Calculated properties

- LaMgNi$_{2}$(001) slab (Pmma): the study of adsorption in HSE06 (starting from r²SCAN's structures) adsorption energy E$_{ads}$ of H at the HSE06 level -0.74 eV, adsorption energy E$_{ads}$ of S at the HSE06 level -2.687 eV, E$_{ads}$(H) − E$_{ads}$(S) (HSE06) 1.94 eV
- MoAl$_{2}$(011) slab (Fddd): the study of adsorption in HSE06 (starting from r²SCAN's structures) adsorption energy E$_{ads}$ of H at the HSE06 level -1.03 eV, adsorption energy E$_{ads}$ of S at the HSE06 level -2.33 eV, E$_{ads}$(H) − E$_{ads}$(S) (HSE06) 1.30 eV